Task: estimate the RPBE result for a (001)-oriented surface of HfGeSe (space group P4/nmm).
Answer: RPBE molecular adsorption energy of H₂O -0.12 eV

Task: estimate the DFT (r2SCAN) result for LiMg₃(PO₄)(P₂O₇) (space group Pnma).
Answer: calculated density 2.92 g/cm3, energy relative to the most stable decomposition products 0 meV/atom and cohesive energy per atom 5.45 eV atom⁻¹